VW [Imma], (110) surface by r2SCAN -> surface energy σ 3.46 J/m^2
Ca₃MgTe₄ [No. 139] by r2SCAN -> formation energy from the elements -1.67 eV/atom
NaPd7 [P63/mmc], interstitial C by r2SCAN -> binding energy of a single interstitial C atom -0.05 eV, volume occupied by a single inserted C atom 8.7 Å3, net spin moment change of the simulation cell after inserting one carbon atom -4.69 μB
Tl₉GaTi₃O₁₂ [No. 4] by r2SCAN -> volume per atom 20.0 A^3/atom